crystal & symmetry & method & result \\
\hline
Ag$_{4}$BaCaMg$_{2}$ & R$\bar{3}$m, No. 166 & r2SCAN meta-GGA & average QTAIM atomic volume of Ba 31.8 Å³; average QTAIM atomic volume of Ca 15.7 Å³; average QTAIM atomic volume of Mg 9.8 Å³; average QTAIM atomic volume of Ag 35.1 Å³ \\
S$_{2}$SnTe$_{3}$Y$_{6}$ & C2/m, No. 12 & r2SCAN+rVV10 & average QTAIM atomic volume of Y 16.7 Å³; average QTAIM atomic volume of Sn 39.6 Å³; average QTAIM atomic volume of Te 39.8 Å³; average QTAIM atomic volume of S 28.9 Å³ \\
Ag$_{2}$GaMg$_{4}$ & R$\bar{3}$m, No. 166 & r2SCAN meta-GGA & average QTAIM atomic volume of Mg 7.7 Å³; average QTAIM atomic volume of Ag 40.0 Å³; average QTAIM atomic volume of Ga 29.4 Å³ \\
ScZrAl2 & Pmmm & r2SCAN meta-GGA & average QTAIM atomic volume of Sc 12.6 Å³; average QTAIM atomic volume of Zr 18.2 Å³; average QTAIM atomic volume of Al 23.2 Å³ \\
AuInNi$_{4}$ & F$\bar{4}$3m, No. 216 & r2SCAN meta-GGA & average QTAIM atomic volume of Ni 11.4 Å³; average QTAIM atomic volume of Au 18.5 Å³; average QTAIM atomic volume of In 14.5 Å³ \\
CaCuP & P6$_{3}$/mmc, No. 194 & r2SCAN meta-GGA & average QTAIM atomic volume of Ca 13.1 Å³; average QTAIM atomic volume of Cu 16.1 Å³; average QTAIM atomic volume of P 25.7 Å³ \\
C$_{2}$Cr$_{4}$GeS & P$\bar{6}$m2, No. 187 & r2SCAN meta-GGA & average QTAIM atomic volume of Cr 9.0 Å³; average QTAIM atomic volume of Ge 19.8 Å³; average QTAIM atomic volume of C 10.9 Å³; average QTAIM atomic volume of S 17.0 Å³ \\
Y6BiSe5 & C2/m & r2SCAN+rVV10 & average QTAIM atomic volume of Y 16.4 Å³; average QTAIM atomic volume of Bi 40.6 Å³; average QTAIM atomic volume of Se 32.0 Å³ \\